First-principles data

Q: What does PBEsol give for LuOF (P21/c, #14)?
A: The static εr is 10.4.

Task: estimate the PBEsol result for MgCd5S6 (Cm).
Answer: static εr 9.1

Task: estimate the PBEsol result for Cs2Li2TiTe4 (C222, #21) (remark: doubtful).
Answer: static εr 9.5

Q: What does PBEsol give for Y3AgO6 (P2/m, #10) (remark: doubtful)?
A: The static εr is 19.5.

Q: What does PBEsol give for ordered GaP0.8Sb0.2 (Imm2, #44) (remark: doubtful)?
A: The static εr is 14.2.

Task: estimate the r2SCAN result for delafossite CuGaO2 (R-3m) (at 10 GPa).
Answer: static εr 9.5

Task: estimate the r2SCAN result for SrCaAl4O8 (Pm).
Answer: static εr 10.1

Q: What does PBEsol give for RbNaMg2As2 (P4mm, #99) (keeping the KNaMg2As2 lattice) (remark: doubtful)?
A: The static εr is 14.8.

Task: estimate the LDA result for rhombohedral KNbO3.
Answer: static εr 78.1
Experiment gives KNbO3 (Amm2) a static permittivity of 700 (293 K, approximate value).

Task: estimate the PBEsol result for CsRb2ReO4 (I-4) (+2.4% biaxial strain in the (001) plane, other dimensions held).
Answer: static εr 11.5

Task: estimate the PBEsol result for NaInSe2 (P-3m1, #164) (-2% equibiaxial strain in (0001)) (remark: doubtful).
Answer: static εr 15.5

Q: What does r2SCAN give for Mg2Si2GeO8 (C2, #5)?
A: The static εr is 9.3.

Q: What does PBEsol give for FrRb3Se2 (P-4m2)?
A: The static εr is 6.6.

Task: estimate the r2SCAN result for Ag2Au2SnPbO4 (C2, #5) (remark: doubtful).
Answer: static εr 14.4

Task: estimate the r2SCAN result for KAgGa2S4 (I-42m, #121).
Answer: static εr 8.6

Task: estimate the r2SCAN+D3(BJ)-ATM result for KAg3SnSe4 (P-43m, #215).
Answer: static εr 8.7